First-principles data

3R-AgInO$_{2}$, palladium dopant on an indium site ($\mathrm{Pd_{In}}$), 1 of 7 replaced by LDA => computed widest gap near the Fermi level 0.423 eV, computed gap between filled and empty levels 0.000 eV [observed: undoped AgInO2 (α, delafossite, R-3m): band gap = 1.92 eV]
LaFe$_{3}$B$_{4}$O$_{12}$ (#155) by optB88-vdW (remark: not the ground state) => computed widest gap near the Fermi level 0.469 eV, computed gap between filled and empty levels 0.469 eV
PbCdOCl$_{2}$ (#14) by M06-SX => computed widest gap near the Fermi level 4.742 eV, computed gap between filled and empty levels 4.742 eV
YRhF₆ (#148), neutral fluorine monovacancy (V_F), simulation box of 32 atoms by HSE06 (remark: doubtful: it relaxed to a cell whose proportions differ from the given one's by over 8%) => computed widest gap near the Fermi level 3.155 eV, computed gap between filled and empty levels 3.155 eV, net spin moment of the cell 1 μB, largest spin moment on one atom 0.698 μB
CdZn$_{5}$S$_{5}$Se (#8), neutral selenium on the sulfur site ($\mathrm{Se_{S}}$) (site 1 of 5), 36-atom supercell by HSE06 => computed widest gap near the Fermi level 2.484 eV, computed gap between filled and empty levels 2.484 eV
SrScCuTe$_{3}$ (#63) by vdW-DF3-opt1 => computed widest gap near the Fermi level 0.224 eV, computed gap between filled and empty levels 0.224 eV
hafnium zirconium titanium sulfide (HfZrTiS₆), Cl atom occupying a S lattice site (Cl_S) (next to 2 Hf and 1 Zr) in a sheet, with 5.56% chlorine by HSEsol (remark: doubtful: the k-mesh, or the interpolation on it, may be too coarse) => computed widest gap near the Fermi level 0.880 eV
TaNbO$_{5}$ (#5), hydrogen dopant on an oxygen site ($\mathrm{H_{O}}$) (site 1 of 6), 1 of 20 replaced by r²SCAN => computed widest gap near the Fermi level 2.845 eV, computed gap between filled and empty levels 0.048 eV